r2SCAN+rVV10 gives lead platinum bromide (PbPtBr₆) in C2/c (remark: has imaginary modes) a most negative phonon frequency of -19 cm-1, a max. phonon frequency of 240 cm-1 and a highest Γ-point LO phonon wavenumber of 240 cm-1. DFT-r2SCAN predicts that Sr5ZrTi4O15 in R-3m (remark: has imaginary modes) has a most negative phonon frequency of -107 cm-1 and a max. phonon frequency of 870 cm-1. DFT-r2SCAN predicts that lanthanum nickel antimonide (LaNiSb₂) in P4/nmm (remark: has imaginary modes) has a most negative phonon frequency of -49 cm-1 and a max. phonon frequency of 203 cm-1. r2SCAN+rVV10 gives CuSO4·5H2O in P-1 (remark: has imaginary modes) a most negative phonon frequency of -76 cm-1, a max. phonon frequency of 3609 cm-1 and a highest Γ-point LO phonon wavenumber of 3609 cm-1. DFT-r2SCAN predicts that AgB₂F₈In in P-3 (remark: has imaginary modes) has a most negative phonon frequency of -25 cm-1, a max. phonon frequency of 1124 cm-1 and a highest Γ-point LO phonon wavenumber of 1123 cm-1. r2SCAN+U gives BaHoFe2O5 in Pmma (remark: has imaginary modes) a most negative phonon frequency of -80 cm-1, a max. phonon frequency of 686 cm-1 and a highest Γ-point LO phonon wavenumber of 665 cm-1. DFT-r2SCAN predicts that calcium lanthanum bismuth oxide (Ca₂LaBiO₆) in P2₁/c (remark: has imaginary modes) has a most negative phonon frequency of -69 cm-1, a max. phonon frequency of 643 cm-1 and a highest Γ-point LO phonon wavenumber of 637 cm-1. DFT-r2SCAN predicts that Bi₂Mg₆NP in Fm-3m (remark: has imaginary modes) has a most negative phonon frequency of -48 cm-1, a max. phonon frequency of 525 cm-1 and a highest Γ-point LO phonon wavenumber of 525 cm-1.